First-principles data

+0.32%-strained GaP with Cd impurities at a density of 4×10¹⁴ cm⁻³ | VASP (PBEsol) (remark: the next with an even envelope) | level spacing ΔE (ground to next level): 16.3 meV
GaP:Mg ([Mg] = 1×10¹³ cm⁻³, ε = +0.42%) | effective-mass theory with HSE06 parameters and dopant level (remark: the next with an even envelope) | level spacing ΔE (ground to next level): 24.2 meV
silicon doped with 3×10¹³ cm⁻³ of gallium at a strain of +0.6% | VASP (PBEsol) (remark: the next with an even envelope) | level spacing ΔE (ground to next level): 30.0 meV
silicon doped with 4×10¹³ cm⁻³ of aluminum at a strain of +0.33% | VASP (PBEsol) (remark: the next with an even envelope) | level spacing ΔE (ground to next level): 22.2 meV
InP containing 1×10¹⁵ cadmium atoms per cm³ and subjected to −0.6% strain | VASP (r2SCAN) (remark: the next with an even envelope) | level spacing ΔE (ground to next level): 18.3 meV